Computed values

TiAu2 in I4/mmm, (001) surface, 16.9 Å film by AM05 => electronic density of states near the Fermi level (within about 0.2 eV) 1.006 states/eV per atom, DOS spin polarization near E_F 8.78 %, maximum local spin moment 0.290 Bohr magnetons
SnGeSi2O8 in C2 by rigid-ion Morse (force field) => isotropic shear modulus μ (Hill approximation) 22.32 GPa, VRH Young's modulus 26.81 GPa, frequency of the highest optical mode at Γ in the computed cell 1068 cm^-1
RuCo6 in C2/m by GGA-PBEsol => magnetization M 1.1 μ_B/atom
RuAu4 in R-3m, biaxial ε_∥ = +1.5% in (0001) ∥ {111}_cubic by GGA-PBE => lattice parameter a 2.916 Å, length of lattice vector c 35.30 Å
CdMg2ZnO4 in Pm, neutral Cd interstitial, 32-atom cell by HSE06@PBE => calculated widest gap in the density of states around E_F 1.562 eV, calculated energy of the lowest unoccupied state relative to the highest occupied state 1.562 eV
Ca2SbBr in P-6m2, (11-20) surface, 10.6 Å film by PBE+D3(BJ) => valence band maximum below the vacuum level 4.4 eV
SnSi3O8 in Cmmm, neutral vacant Si site (site 1 of 2), 24-atom cell, chemical potentials of the pure elements by PBE+D3 (remark: doubtful: it includes the strain energy of another functional's geometry) => defect formation energy 13.1 eV
SiO2, (0001)-oriented slab, around 7 angstroms thick, outermost oxygen swapped out for selenium by HSE06@PBE => valence band maximum below the vacuum level 7.1 eV
TaNbN in P31m by TPSS => electronic density of states near the Fermi level (within about 0.4 eV) 0.387 states/eV per atom
SnGeO4(100) surface in P-42_1m, film thickness 6.9 Å by SevenNet-0+D3(BJ) (machine-learned potential) => surface energy γ 1.2 J m-2
alpha-Si3N4, neutral vacant N site (site 2 of 4), 28-atom supercell, Si-rich conditions by GGA-PBEsol => defect formation energy 3.5 eV
WSiC2 in R3m by GGA-PBE => electronic density of states near the Fermi level (within about 0.2 eV) 0.402 states/eV per atom, avg. Fermi velocity v_F 3.349 10⁵ m/s, isotropic shear modulus μ (Hill approximation) 115.5 GPa, VRH Young's modulus 294.9 GPa, elastic stiffness coefficient c11 415.8 GPa, elastic stiffness coefficient c12 127.0 GPa
LaY2BiSe4 in P4/mmm by LDA (VWN) => electronic density of states near the Fermi level (within about 0.4 eV) 0.512 states/eV per atom
TiO2(B) in C2/m, (001) facet, film thickness 19.0 Å by DFT-LDA (remark: doubtful: it includes the strain energy of another functional's geometry) => surface energy γ 0.8 J m-2; vs measured: TiO2 (rutile, P42/mnm): mean surface energy 2.2 J/m² (calorimetry)
Cd3SSe2 in P-3m1, (10-10) surface, 13.6 Å film by optB88-vdW (remark: doubtful: so small a gap may close between the k-points) => calculated VBM–CBM gap 0.0 eV
HfMoN2(11-20) surface in P-6m2, film thickness 5.9 Å by GGA-PBE (remark: doubtful: it includes the strain energy of another functional's geometry) => surface energy γ 2.3 J m-2